First-principles data

According to DFT-HSE06, AgLiAl2O4 (P-6m2) has a theoretical electronic band gap of 3.43 eV.